Formula & System & Method & Remark & Result \\
\hline
a 6-atom Bi cluster on Si(111), with one H on each top Si atom & lowest form found, unreacted with the surface & HSE06+D3(BJ)//r2SCAN+rVV10 & the same calculation in r2SCAN+rVV10 missed its lab check; rests on an intact structure that is metastable against reacting with the surface & cluster binding energy per atom vs. separated adatoms on the surface (positive = bound) 1.92 eV \\
dried amorphous SiO2, with strained, exposed Si and 1.4 free OH per nm² & C atom (bonded to 3 H and N; one of 6 alike) of intact adsorbed HfCp(NMe2)3, coverage 0.69 per nm² & r2SCAN+rVV10 & one small patch, and a learned potential made the glass; the surface is metastable, as it has a lower form; partly dissociated, with a bond stretched by over 18% & bond distance R(C–H) 1.09 Å; bond distance R(C–N) 1.48 Å; Δz above the uppermost heavy atom of the adsorbate-free surface 0.7 Å \\